According to RPBE, Cl2 on TiN(111) with surface NH groups at full coverage in the next nitrogen lattice positions (coverage 1.08 per nm², reacted: split into 2 × Cl (on Ti), 1 Cl-Cl bond opened) (remark: an idealized termination) has a shortest bond from adsorbate Cl to surface Ti of 2.41 Å.